Simulation summary

α-aluminum oxide, Au_i, N↑ − N↓ equivalent to 0 μB at q = +1 and 1 μB at q = 0, higher-lying local minimum at q = 0
functional: HSE06 + one-dimensional multiphonon theory
remark: one charge is never the lowest (negative U); it has rearranged away from the named sites; from an extrapolated curve; near or past the s-wave limit, so it only shows fast capture; such values missed their lab check badly, and real capture can be far faster
σn(T = 300 K) for direct multiphonon capture of an electron at a defect of charge +1: 6.1e-13 cm²
σn(T = 150 K) for direct multiphonon capture of an electron at a defect of charge +1: 6.8e-13 cm²
σn(T = 450 K) for direct multiphonon capture of an electron at a defect of charge +1: 5.8e-13 cm²
nonradiative electron capture coefficient at 300 K, direct multiphonon emission, for a center initially in charge state +1: 1.1e-05 cm³/s
local Arrhenius activation energy of the electron-capture cross-section σn at about 300 K, trap charge +1 before capture: 0.00 eV

reaction of [Hg(H2O)6]²⁺ with CH2N5⁻ in water to give [Hg(CH3N5)(OH)(H2O)2]⁺ and 3 H2O, ligand, in any protonation state: 5-aminotetrazolate
functional: ωB97M-V/SMD//B3LYP-D4 with 12 explicit outer waters plus a DLPNO-CCSD(T) correction found without them
remark: the same calculation in ωB97M-V/SMD missed its lab check; the method's mean absolute error on like measurements is 2.3 log units
log10 of the association constant at 25 °C: 10.6

CH2CH_ad → C2H2_ad + H_ad on RhSi(011) (MnP-type, Si-terminated, axes b < a < c)
functional: harmonic transition-state theory on rev-vdW-DF2
remark: this method missed its lab check on barriers
log10 kf(200 °C) in s⁻¹: 1.5
log10 kf(300 °C) in s⁻¹: 3.2
log10 kf(400 °C) in s⁻¹: 4.5
common logarithm of the rate constant of the back reaction in s⁻¹ per site, at 300 °C and unit coverages: 4.4

O on N's site in a stack of monoclinic HfO2(010) between TiN(001) electrodes with 3.7 more O per nm², 4.2 Å inside the electrode from interface 1, at a site bonded to 6 Ti, 9.4×10¹³ per cm²
functional: PBEsol
remark: one site in one model; not checked against measurements
formation energy at the metal gate Fermi level, chemical potentials from O2 and N2 molecules: -1.56 eV

Pd2 Si2 Y1 (space group I4/mmm, tetragonal)
functional: TASK
remark: not checked against measurements
ρ₀λ product along a (constant mean free path approximation): 15.0 ×10⁻¹⁶ Ω m²
ρ₀λ product along c (constant mean free path approximation): 7.60 ×10⁻¹⁶ Ω m²
ρλ averaged over directions at constant λ: 11.3 ×10⁻¹⁶ Ω m²

gas-phase reaction BiPh3 → BiPh2 + Ph
functional: a collision-limit estimate on r2SCAN-D4//PBE0-D3(BJ)
remark: not checked against measurements
upper bound on log10(k∞/s⁻¹) at 200 °C: -5.2
upper bound on log10(k∞/s⁻¹) at 300 °C: -0.7
upper bound on log10(k∞/s⁻¹) at 400 °C: 2.4

BAs (space group F-43m), in tension along [110], other stresses relaxed
functional: r²SCAN
Cauchy stress at 15% tensile strain: 29.1 GPa
Cauchy stress at 17.5% tensile strain: 31.1 GPa
Cauchy stress at 20% tensile strain: 32.5 GPa
Cauchy stress at 22.5% tensile strain: 33.3 GPa
Cauchy stress at 25% tensile strain: 33.5 GPa
Cauchy stress at 27.5% tensile strain: 33.1 GPa

solid CaF2 (space group Fm-3m), etch reaction CaF2(s) + Hacac(g) → CaF(acac)(g) + HF(g)
functional: ωB97M-V//r2SCAN+rVV10
remark: only r2SCAN+rVV10 has a lab check's verdict
overall reaction energy per atom removed: 3.89 eV

a free-standing (112) film of 8 cation layers cut from tetragonal (P42/nmc) Hf0.5Zr0.5O2, indexed on a 3.6 × 3.6 × 5.2 Å cell, Hf and Zr in alternate planes, with 3 NH3 taken up on each face per 37 Å² cell
functional: r2SCAN+rVV10
remark: not checked against measurements; it may have no barrier to the lower form; only metastable
surface stress fxx (x along the 5.06 Å cell edge, tensile > 0): -2.54 N/m
surface stress in the in-plane direction orthogonal to the 5.06 Å edge of the surface cell (positive values tensile): 1.28 N/m
magnitude of the shear component of the surface stress along the 5.06 Å axis: 0.03 N/m

interface of fcc Ir and C2/m CuAl with Ir(111) ∥ CuAl(010), stack order bottom → top, 21:2 coincidence-lattice match, strained by at most 1.6%, twist angle 3° between consecutive crystals' close-packed rows
functional: r2SCAN + Landauer transport
remark: this method missed its lab check on sharp joins of pure metals; an idealized interface
RA product: 1.38 fΩ m²
mean probability of electron backscattering into the lower Ir for incidence from that side: 78.4 %
mean reflection probability, electrons incident from upper CuAl: 35.1 %
area-normalized Landauer conductance: 0.4099 ×10¹⁵ S/m²

gas-phase dissociation SiH2MeCl → SiH2Cl + CH3
functional: CCSD(T)//ωB97X-D3(BJ)
remark: not checked against measurements
bond strength (BDE, 0 K): 3.87 eV

MoO2Cl2 adsorbed on the hydroxylated (010) surface of β-Ga2O3 bearing 5.8 terminal OH/nm² and 5.8 bridging OH/nm², undissociated, 0.73 molecules/nm²
functional: r2SCAN+rVV10
shortest Mo-O bond length between adsorbate and surface: 2.26 Å
shortest H···Cl hydrogen-bond distance (surface O-H donor): 2.17 Å
largest change in Mo-Cl bond length on adsorption: 0.170 Å
largest change in Mo-O bond length on adsorption: 0.006 Å